Task: estimate the DFT-r2SCAN result for Mo2Ge3 in I4/mmm.
Answer: out-of-plane (c-axis) ρλ product 14.65 10⁻¹⁶ Ω m²

Task: estimate the DFT-HSE06 result for TaLaN2O in Fmm2.
Answer: lattice parameter along the a axis 7.875 Å, unit-cell parameter b 8.198 Å, c 8.131 Å, calculated density 9.208 g/cm^3 and ⟨dNN⟩ 2.093 Å

Task: estimate the DFT-r2SCAN result for InAl3As4 in I4/mmm.
Answer: DOS near EF (about ±0.2 eV) 0.463 states/eV per atom

Task: estimate the r²SCAN+SOC result for Ta2WN3 in Cm.
Answer: DOS near EF (about ±0.2 eV) 0.300 states/eV per atom